(100)-oriented SrFeCoSi2 surface (I-4m2), d_slab = 11.9 Å | r2SCAN (remark: doubtful) | work function 3.9 eV
BaRuIrAs2, film, in (100) orientation,, ~8 Å thick, outermost Ru replaced by Cu | LDA | work function 3.4 eV